Calculated properties

Si$_6$CSn$_2$Ge$_3$ in C2, no. 5, ε$_{biax}$ = +0.8% in the (001) plane / SevenNet-0 (machine-learned potential) / average volume per atom: 21 Å3/atom